Calculated properties

rev-vdW-DF2 predicts that Si/Ti-terminated Ti<sub>5</sub>Si<sub>3</sub>(0001) with adsorbed C2 (remark: the program warned about an electronic state; an adsorbed atom has sunk below the surface) has a smallest bond length between C of the adsorbate and Ti of the surface of 1.95 Å, a smallest bond length between C of the adsorbate and Si of the surface of 2.14 Å and a d_C–C of the adsorbed species of 1.56 Å.